Computed values

According to rev-vdW-DF2, the saddle point for F migration into the Si/Ti-terminated (210) surface of TiSi (axes b < c < a, the most weakly bound atom of an adsorbed layer of 5.1 F atoms/nm² (5 per cell), with the others left on the surface, between its most stable site on the surface and that up to 2.15 Å deep) has a largest displacement of a host atom (in the cell, from all its F atoms together) of 0.78 Å and a strain energy of the host lattice (in the cell, from all its F atoms together) of 3.58 eV. According to rev-vdW-DF2, the transition state for diffusion of S into the Sc-terminated ScSi(010) surface (axes c < a < b, 1.7 S atoms/nm², between its most stable site up to 2.15 Å deep and that 2.15 to 4.3 Å deep) (remark: a whole plane shifted sideways, so it may depend on the slab's size; the saddle leads to a state with a displaced host atom) has a largest displacement of a host atom of 1.12 Å and a strain energy of the host lattice of 3.26 eV. According to rev-vdW-DF2, the saddle point for N migration into the Al/Ni-terminated (110) surface of NiAl (N overlayer of 10.0 nm⁻² (7/cell), least-bound adatom between its lowest-energy sites at depth ≤ 2.15 Å and at 2.15–4.3 Å, the rest remaining on the surface) (remark: the layer reconstructs the surface, and other reconstructions may be lower) has a largest displacement of a host atom (in the cell, from all its N atoms together) of 1.89 Å and a strain energy of the host lattice (in the cell, from all its N atoms together) of 6.77 eV. At the rev-vdW-DF2 level, the transition state for S penetration into the Si-terminated ZrSi<sub>2</sub>(021) surface (axes c < a < b, 1.6 S atoms/nm², between its most stable site on the surface and that up to 2.58 Å deep) shows a largest displacement of a host atom of 1.10 Å and a strain energy of the host lattice of 3.02 eV. At the rev-vdW-DF2 level, subsurface H_i at the N-terminated ε-TaN(10-11) surface (1.2 H atoms/nm², lowest-energy site within 2.15 Å below the surface) shows a largest displacement of a host atom of 0.07 Å and a strain energy of the host lattice of 0.10 eV. At the rev-vdW-DF2 level, an interstitial hydrogen impurity just beneath the (0001) face of titanium (H coverage of 1.9 atoms/nm², most favorable site 2.15 to 4.3 Å beneath the surface) (remark: magnetic, but relaxed without spin) shows a largest displacement of a host atom of 0.07 Å and a strain energy of the host lattice of 0.04 eV. At the rev-vdW-DF2 level, subsurface interstitial B under the ferromagnetic Ni(111) surface (2.1 B atoms/nm², most stable site up to 2.15 Å deep) shows a largest displacement of a host atom of 0.31 Å and a strain energy of the host lattice of 0.83 eV. At the rev-vdW-DF2 level, an adsorbed B atom on the Cu(110) surface (1.8 boron atoms per square nanometre, energetically most favourable site) shows a largest displacement of a host atom of 0.26 Å and a strain energy of the host lattice of 0.32 eV.